First-principles data

CuPtSb in Cmce, (001) surface, 6.4 Å film by HISS -> calculated band gap 0.00 eV
Ba3MgAg2 in P4/mmm by HSE06 -> calculated band gap 0.00 eV
titanium iridium germanide Ti$_2$IrGe$_2$ in C2/m, monoclinic, (100) facet, film thickness 8.7 Å by r²SCAN -> calculated band gap 0.00 eV
BeZnGe2As4 in I-4, (100) surface, 11.0 Å film by HSE06 -> calculated band gap 1.30 eV
LaTlSSe in R3m, rhombohedral by r²SCAN -> calculated band gap 2.19 eV
ZnAl$_2$SiAs$_4$ in I$\bar{4}$2m, tetragonal by rSCAN -> calculated band gap 1.62 eV
ordered Zr$_{0.5}$Ti$_{0.5}$As in R3m, rhombohedral, (11$\bar{2}$0) facet, film thickness 3.7 Å by PBEsol+DMFT -> calculated band gap 0.00 eV
Ru2Si in C2/m, (001) surface, 5.4 Å film by HSE06 -> calculated band gap 0.00 eV
ordered Cs$_{0.5}$Rb$_{0.5}$InO in P1, triclinic by RS-DDH -> calculated band gap 1.60 eV
bismuth gallium oxide BiGaO$_3$ in Pmc2$_1$, orthorhombic, (010) facet, film thickness 5.9 Å by HSE06 -> calculated band gap 2.62 eV
Y3As2Bi in P-3m1, (10-10) surface, 3.6 Å film by PBEsol -> calculated band gap 0.00 eV
ordered BTe$_{0.5}$Se$_{0.5}$S in P$\bar{1}$, triclinic by LDA -> calculated band gap 1.37 eV